Computed values

PBEsol run on indium aluminum antimonide InAlSb2 (space group Pmn21) finished: density = 5.068 g/cm³, mean distance to the nearest neighbour = 2.695 Å, lattice constant a = 4.465 Å, lattice constant b = 7.718 Å, lattice constant c = 7.328 Å, mean distance from the Sb site to its first shell of neighbours = 2.707 Å
PBEsol run on zirconium vanadium nitride ZrV3N4 (space group Pm-3m) finished: density = 6.596 g/cm³, mean distance to the nearest neighbour = 2.114 Å, lattice constant a = 4.227 Å, mean distance from the V site to its 6 nearest neighbours = 2.114 Å
r2SCAN run on hafnium molybdenum ruthenium silicide Hf2MoRu3Si3 (space group Amm2) finished: density = 10.37 g/cm³, mean distance to the nearest neighbour = 2.521 Å, lattice constant a = 3.679 Å, lattice constant b = 10.96 Å, lattice constant c = 6.675 Å, mean distance from the Hf site to its 11 nearest neighbours = 2.838 Å
PBE+D3(BJ) run on V3ReS4Se4 (space group P-6m2) finished: density = 6.025 g/cm³, mean distance to the nearest neighbour = 2.409 Å, lattice constant a = 3.233 Å, lattice constant c = 23.84 Å, mean distance from the V site to its 6 nearest neighbours = 2.432 Å
PBEsol run on hafnium vanadium oxide HfVO4 (space group P-4m2) finished: density = 8.165 g/cm³, mean distance to the nearest neighbour = 1.975 Å, lattice constant a = 3.442 Å, lattice constant c = 5.037 Å, mean distance from the V site to its 4 nearest neighbours = 1.945 Å
PBEsol run on intermetallic Fe2Co3Ni3 (space group P4mm) finished: density = 9.121 g/cm³, mean distance to the nearest neighbour = 2.453 Å, lattice constant a = 3.488 Å, lattice constant c = 6.952 Å, mean distance from the Ni site to its 12 nearest neighbours = 2.467 Å
PBEsol run on In2Sb2PAs3 (space group Pmm2) finished: density = 6.607 g/cm³, mean distance to the nearest neighbour = 2.737 Å, lattice constant a = 5.652 Å, lattice constant b = 7.963 Å, lattice constant c = 4.070 Å, mean distance from the Sb site to its 4 nearest neighbours = 2.767 Å
PBE+D3(BJ) run on TaWS2Se2 (space group P3m1) finished: density = 8.418 g/cm³, mean distance to the nearest neighbour = 2.480 Å, lattice constant a = 3.290 Å, lattice constant c = 12.35 Å, mean distance from the W site to its 6 nearest neighbours = 2.486 Å